First-principles data

crystal & space group & case & method & remark & result \\
\hline
ZrTi2Ni9 & R-3m & electrons & r2SCAN with spin–orbit coupling & The undoped crystal's own electrons and holes change the coefficient by 10 μV/K or more up to 10²¹ per cm³ at 300 K, up to 10²¹ at 600 K and up to 10²¹ at 900 K, and the second set's often at heavier doping and lower temperature too. Those values, of which some even have their sign reversed, hang on the overlap, and on giving electrons and holes the same relaxation time. HSE06 gives these bands no gap & thermopower at 600 K for a doping level of 1e+18 cm⁻³ -5 μV K⁻¹; thermopower at 600 K for a doping level of 1e+19 cm⁻³ -5 μV K⁻¹; thermopower at 600 K for a doping level of 1e+20 cm⁻³ -6 μV K⁻¹; thermopower at 600 K for a doping level of 1e+21 cm⁻³ -12 μV K⁻¹ \\
LaAsTe & Pnma & holes & r2SCAN with spin–orbit coupling & The undoped crystal's own electrons and holes change the coefficient by 10 μV/K or more up to 10¹⁸ per cm³ at 300 K, up to 10¹⁹ at 600 K and up to 10²⁰ at 900 K, and the second set's often at heavier doping and lower temperature too. Those values hang on the gap, and on giving electrons and holes the same relaxation time. r2SCAN usually makes a gap too narrow. HSE06 gives these bands a gap of 0.39 eV & thermopower at 300 K for a doping level of 1e+18 cm⁻³ 414 μV K⁻¹; thermopower at 300 K for a doping level of 1e+19 cm⁻³ 301 μV K⁻¹; thermopower at 300 K for a doping level of 1e+20 cm⁻³ 124 μV K⁻¹; thermopower at 300 K for a doping level of 1e+21 cm⁻³ 27 μV K⁻¹ \\
Sr2Ni2ZrS5 & C2/m & at 300 K & r²SCAN & - & median heat-carrier MFP 14 nm; median speed of heat-carrying phonons 2.3 km/s; median τ of heat-carrying phonons 5.6 ps \\
NaBN$_2$H$_6$ & P2$_1$/c & - & r²SCAN & - & maximum polar LO phonon wavenumber 3490 cm⁻¹ \\